Simulation summary

A Zn atom (bonded to 5 O at 1.96 to 2.45 Å) in InGaZnO₄ with an amorphous structure (melt-quench model no. 6, without defects) was studied in r2SCAN (remark: such values missed their lab check; a learned potential made the glass), where its ⁶⁷Zn NMR quadrupolar coupling parameter C_Q equals 24.6 MHz and its electric field gradient asymmetry parameter equals 0.67.